- Hf2SnPtS8 in P2/m, -2.4% uniaxial strain along [100]: PBE+D3(BJ) longest center-to-vertex distance in the Hf coordination polyhedron 2.543 angstrom, average lateral strain 0.561 %
- HfSSe in C2/m, #12, pressure: 6 GPa: PBE+D3(BJ) longest center-to-vertex distance in the Hf coordination polyhedron 2.623 angstrom, volumetric change -11.08 %
- HfPtSe$_{4}$ in P2/m, #10, -0.5% isotropic strain within the (100) plane: r2SCAN+D3(BJ) longest center-to-vertex distance in the Hf coordination polyhedron 2.662 angstrom, lattice strain Δd/d$_{0}$ of the (100) planes 0.452 %
- HfZrO4 in Cmmm, +1.5% biaxial strain in the (001) plane: PBEsol longest center-to-vertex distance in the Hf coordination polyhedron 2.103 angstrom, lattice strain Δd/d$_{0}$ of the (001) planes -0.918 %
- monoclinic HfO2 in P21/c, -1.5% biaxial strain in the (100) plane: PBE longest center-to-vertex distance in the Hf coordination polyhedron 2.244 angstrom, lattice strain Δd/d$_{0}$ of the (100) planes 1.105 %
- hafnium(IV) silicate (HfSiO$_{4}$) in Ima2, #46: PBE longest center-to-vertex distance in the Hf coordination polyhedron 1.953 angstrom
- Pb$_{2}$HfGeN$_{4}$ in Cm, #8, [100] axis strained uniaxially by +2%: PBE longest center-to-vertex distance in the Hf coordination polyhedron 2.076 angstrom, average lateral strain -0.460 %
- Hf$_{5}$NbC$_{6}$ in C2/m, #12, -1.2% isotropic strain within the (001) plane: r2SCAN longest center-to-vertex distance in the Hf coordination polyhedron 2.313 angstrom, lattice strain Δd/d$_{0}$ of the (001) planes 0.589 %
- Hf$_{3}$VO$_{8}$ in C2/m, #12, [010] axis strained uniaxially by +2%: PBEsol longest center-to-vertex distance in the Hf coordination polyhedron 2.119 angstrom, average lateral strain -0.686 %
- ordered Hf$_{0.5}$Ti$_{0.5}$Se$_{2}$ in Cmmm, #65, [100] axis strained uniaxially by +1.5%: r2SCAN longest center-to-vertex distance in the Hf coordination polyhedron 2.756 angstrom, average lateral strain -0.230 %
- ordered Hf$_{0.75}$Zr$_{0.25}$S$_{2}$ in C2/m, #12, [001] axis strained uniaxially by +3%: PBE+D3(BJ) longest center-to-vertex distance in the Hf coordination polyhedron 2.565 angstrom, average lateral strain -0.507 %
- Co$_{4}$HfNbSi$_{4}$ in Cmmm, #65, +0.8% isotropic strain within the (010) plane: PBE longest center-to-vertex distance in the Hf coordination polyhedron 3.048 angstrom, lattice strain Δd/d$_{0}$ of the (010) planes -0.606 %
- HfSnO$_{4}$ in Cmmm, #65, [001] axis strained uniaxially by +0.5%: PBE longest center-to-vertex distance in the Hf coordination polyhedron 2.100 angstrom, average lateral strain -0.163 %
- HfZr$_{6}$CN$_{6}$ in Cm, #8, -0.75% isotropic strain within the (100) plane: LDA longest center-to-vertex distance in the Hf coordination polyhedron 2.250 angstrom, lattice strain Δd/d$_{0}$ of the (100) planes 0.438 %
- Hf$_{3}$NbS$_{8}$ in P2/m, #10, [010] axis strained uniaxially by -1.5%: r2SCAN+D3(BJ) longest center-to-vertex distance in the Hf coordination polyhedron 2.540 angstrom, average lateral strain 0.255 %
- ordered Hf$_{0.5}$Ti$_{0.5}$O$_{2}$ in P2/c, #13, +0.8% isotropic strain within the (001) plane: PBE longest center-to-vertex distance in the Hf coordination polyhedron 2.235 angstrom, lattice strain Δd/d$_{0}$ of the (001) planes -0.616 %